Computed values

At the DFT-HSE06 level, the (010) surface of Nb2Te3 [C2/m] (7.3 Å film) shows a density of electronic states g(E) within roughly 0.2 eV on either side of the Fermi level of 0.292 states/eV per atom. At the DFT-PBEsol level, a neutral magnesium-on-tin antisite defect (5-fold site) in Sr2Mg4Sn3Bi [P-4m2, tetragonal] (supercell size: 30 atoms, reference: pure elements) shows a defect formation energy of 2.09 eV.